Computed values

DFT-LDA run on Ag2B2SeTe3 (space group #5), +3% biaxial strain in the (001) plane, other dimensions held finished: energy relative to the unstrained cell = 16.47 meV/atom, mean in-plane stress, positive in tension = 4.014 GPa
DFT (PBEsol) run on Ba3Sc2Cu2O5S2 (space group #139), -0.75% uniaxial strain along [001] finished: energy relative to the unstrained cell = 0.211 meV/atom, uniaxial stress, positive in tension = -0.558 GPa
r2SCAN meta-GGA run on RbAg2RhF6 (space group #148), +1.6% biaxial strain in the (11-20) plane finished: energy relative to the unstrained cell = 1.063 meV/atom, mean in-plane stress, positive in tension = 0.640 GPa
Tersoff (force field) run on ordered Ge0.25Si0.75 (space group #10), -1.5% biaxial strain in the (010) plane, other dimensions held finished: energy relative to the unstrained cell = 6.659 meV/atom, mean in-plane stress, positive in tension = -3.557 GPa